Computed values

* aluminum zirconium tantalum oxide AlZrTaO₆ (#102): PBEsol volume 11.1 Å³/atom
* cadmium mercury sulfide CdHg₂S₃ (#44): Stillinger-Weber (force field) volume 25.0 Å³/atom
* Cd4HgSe5 (R3m): Stillinger-Weber (force field) volume 27.8 Å³/atom
* Zr₂ZnIn intermetallic (#123): PBEsol volume 19.5 Å³/atom